Within r2SCAN+U, Mg4Ni2PtO8 (C2/m, No. 12) is found to have a maximal altermagnetic spin-splitting energy of 0.40 eV, an average altermagnetic spin splitting of 0.060 eV and an energy of the lowest non-altermagnetic order relative to the lowest altermagnetic order of 33.6 meV per magnetic atom. Within r2SCAN+U, CoO (C2/m) is found to have an enthalpy of formation of -1.20 eV atom⁻¹. Measurements on CoO (Fm-3m) find a formation enthalpy of -239.07 kJ/mol (298 K). Within r2SCAN+U, vanadium dioxide (P21/c, No. 14) is found to have a density ρ of 4.16 g/cc and an E_hull (compound itself excluded from the hull) of 17 meV atom⁻¹. Experiment gives it a density of 4.65 g/cm³. BaMn3O4 (I-42m, No. 121) was studied in r²SCAN, where its volume equals 14.5 Å³ per atom. Ca3AuRuO6 (R-3c, No. 167) was studied in r²SCAN, where its enthalpy of formation equals -2.06 eV atom⁻¹. Within HSE06, barium zincate (I-42d, No. 122) is found to have a calculated direct gap Eg^dir of 3.93 eV. Within r2SCAN+rVV10, Pb2PtI6 (P21/c) is found to have an enthalpy of formation of -0.51 eV atom⁻¹. Within r2SCAN+U, iron vanadate (P-43m, No. 215) is found to have a magnetization M of 0.00 μB per atom.